DFT results

Formula  System  Theory  Remark  Log10 of the desorption rate constant in s⁻¹ (200 °C)  Log10 of the desorption rate constant in s⁻¹ (300 °C)  Log10 of the desorption rate constant in s⁻¹ (400 °C)
ScBr3 adsorbed on Sc/Si-terminated ScSi(010) (axes c < a < b)  -  detailed balance with unit sticking on optB88-vdW//rev-vdW-DF2  the same calculation in rev-vdW-DF2 missed its lab check on binding energies; the program warned about an electronic state  -25.9  -18.4  -13.1
Ni(CH2CHCH2)Cp adsorbed on Ni(111)  -  detailed balance with unit sticking on rev-vdW-DF2  this method missed its lab check on binding energies  5.5  7.4  8.8
CH3CH2CH2CH3 adsorbed on Si/Ti-terminated C54-TiSi2(131) (axes a < b < c)  -  detailed balance with unit sticking on rev-vdW-DF2  this method missed its lab check on binding energies  9.2  10.4  11.3
Ru(C2H5)Cp(CO)2 adsorbed on Ru(10-11)  -  detailed balance with unit sticking on r2SCAN+rVV10//rev-vdW-DF2  the same calculation in rev-vdW-DF2 missed its lab check on binding energies; some starts fell apart, so it may be short-lived  -21.8  -14.5  -9.4
CpH adsorbed on Si-terminated CoSi2(111)  -  detailed balance with unit sticking on r2SCAN+rVV10//rev-vdW-DF2  the same calculation in rev-vdW-DF2 missed its lab check on binding energies  4.5  6.9  8.6
AlHF2 adsorbed on Al-terminated Al3Ti(110)  -  detailed balance with unit sticking on optB88-vdW//rev-vdW-DF2  the same calculation in rev-vdW-DF2 missed its lab check on binding energies  -2.0  1.3  3.6
Al(N(CH3)2)I2 adsorbed on Al-terminated θ-CuAl2(001)  -  detailed balance with unit sticking on r2SCAN+rVV10//rev-vdW-DF2  the same calculation in rev-vdW-DF2 missed its lab check on binding energies  -7.7  -3.2  0.0
NbI3 adsorbed on the Si-terminated NbSi2(10-12) surface  -  detailed balance with unit sticking on rev-vdW-DF2  this method missed its lab check on binding energies; the surface itself rearranges  -34.5  -25.2  -18.7
CH3Br(ads) on hex. MoSi2(10-11) (Si-term.)  -  detailed balance with unit sticking on r2SCAN+rVV10//rev-vdW-DF2  the same calculation in rev-vdW-DF2 missed its lab check on binding energies  10.6  11.2  11.6
HMe-amd adsorbed on Ni-terminated δ-Ni2Si(100) (axes b < a < c)  HMe-amd: N,N'-dimethylacetamidine  detailed balance with unit sticking on RPBE//rev-vdW-DF2  the same calculation in rev-vdW-DF2 missed its lab check on binding energies  12.0  13.1  13.9
CF3C(O)CCOH on Ir(211)  -  detailed balance with unit sticking on r2SCAN+rVV10//rev-vdW-DF2  the same calculation in rev-vdW-DF2 missed its lab check on binding energies  -32.3  -23.1  -16.8
CHCCHCHCCH on Mo(111)  -  detailed balance with unit sticking on RPBE//rev-vdW-DF2  the same calculation in rev-vdW-DF2 missed its lab check on binding energies  -36.3  -26.4  -19.4
Si3H8 on the Si/Ti-terminated (0001) surface of Ti5Si3  -  detailed balance with unit sticking on RPBE//rev-vdW-DF2  the same calculation in rev-vdW-DF2 missed its lab check on binding energies; its magnetic state may differ from rev-vdW-DF2's; the program warned about an electronic state  2.8  5.4  7.3
AlH2[MeC(NMe)2] on the Rh(111) surface  Me-amd: N,N'-dimethylacetamidinate  detailed balance with unit sticking on rev-vdW-DF2  this method missed its lab check on binding energies; a bond is so stretched that an adsorbate may be little more than its pieces; some starts fell apart, so it may be short-lived  -21.4  -14.8  -10.2
(CH3)2NNH2 adsorbed on W(110)  -  detailed balance with unit sticking on rev-vdW-DF2  this method missed its lab check on binding energies  -1.2  2.1  4.4
Si-terminated HfSi(210) slab with NH3 adsorbed (bulk axes b < c < a)  -  detailed balance with unit sticking on rev-vdW-DF2  this method missed its lab check on binding energies  2.2  4.4  6.0
AlH2Cl adsorbed on the Al-terminated Al3Ta(110) surface  -  detailed balance with unit sticking on r2SCAN+rVV10//rev-vdW-DF2  the same calculation in rev-vdW-DF2 missed its lab check on binding energies  -7.5  -3.2  -0.3
SiBr2Cl2 adsorbed on the Si-terminated TaSi2(10-12) surface  -  detailed balance with unit sticking on optB88-vdW//rev-vdW-DF2  the same calculation in rev-vdW-DF2 missed its lab check on binding energies  11.3  12.2  12.8
MoOCl adsorbed on Mo/N-terminated β-Mo2N(001)  -  detailed balance with unit sticking on optB88-vdW//rev-vdW-DF2  the same calculation in rev-vdW-DF2 missed its lab check on binding energies  -42.6  -31.9  -24.4
AlI adsorbed on Al/Ir-terminated IrAl(110)  -  detailed balance with unit sticking on rev-vdW-DF2  this method missed its lab check on binding energies  -19.0  -12.8  -8.5
MoOBr2 adsorbed on the Si-terminated Mo5Si3(110) surface  -  detailed balance with unit sticking on optB88-vdW//rev-vdW-DF2  the same calculation in rev-vdW-DF2 missed its lab check on binding energies  -24.1  -16.5  -11.2
SiF3I on the Ni/Si-terminated (111) surface of NiSi  -  detailed balance with unit sticking on rev-vdW-DF2  this method missed its lab check on binding energies  12.5  13.1  13.4
AlH2(MeCp) adsorbed on Al/Sc-terminated Al3Sc(111)  -  detailed balance with unit sticking on RPBE//rev-vdW-DF2  the same calculation in rev-vdW-DF2 missed its lab check on binding energies; some starts fell apart, so it may be short-lived  8.5  10.2  11.3
SiH3F adsorption on Si-terminated MnP-type RhSi(011), axes ordered b < a < c  -  detailed balance with unit sticking on optB88-vdW//rev-vdW-DF2  the same calculation in rev-vdW-DF2 missed its lab check on binding energies; some starts fell apart, so it may be short-lived  10.7  11.7  12.3
CH3C(O)CHCCH2 on the Si-terminated IrSi(011) surface (axes b < a < c)  -  detailed balance with unit sticking on RPBE//rev-vdW-DF2  the same calculation in rev-vdW-DF2 missed its lab check on binding energies  4.4  7.2  9.1
H2O on Co(0001)  -  detailed balance with unit sticking on rev-vdW-DF2  this method missed its lab check on binding energies  10.8  11.4  11.8
H2 adsorbed on the Si-terminated (112) surface of tetragonal WSi2  -  detailed balance with unit sticking on rev-vdW-DF2  this method missed its lab check on binding energies  11.3  11.2  11.2
RhI3 on the Al/Rh-terminated (110) surface of RhAl  -  detailed balance with unit sticking on RPBE//rev-vdW-DF2  the same calculation in rev-vdW-DF2 missed its lab check on binding energies; some starts fell apart, so it may be short-lived  -27.5  -19.6  -14.1
Ru(CO)5 adsorbed on Ru/Si-terminated CsCl-type RuSi(110)  -  detailed balance with unit sticking on optB88-vdW//rev-vdW-DF2  the same calculation in rev-vdW-DF2 missed its lab check on binding energies  -2.6  0.9  3.4
Al(CH3)2Cl on the Al/Co-terminated (110) surface of CoAl  -  detailed balance with unit sticking on RPBE//rev-vdW-DF2  the same calculation in rev-vdW-DF2 missed its lab check on binding energies; some starts fell apart, so it may be short-lived  12.2  13.1  13.6
AlH2Cl adsorbed on the Al-terminated RuAl(100) surface  -  detailed balance with unit sticking on optB88-vdW//rev-vdW-DF2  the same calculation in rev-vdW-DF2 missed its lab check on binding energies  -7.4  -3.1  -0.1
HI on Cu(111)  -  detailed balance with unit sticking on r2SCAN+rVV10//rev-vdW-DF2  the same calculation in rev-vdW-DF2 missed its lab check on binding energies  9.6  10.2  10.7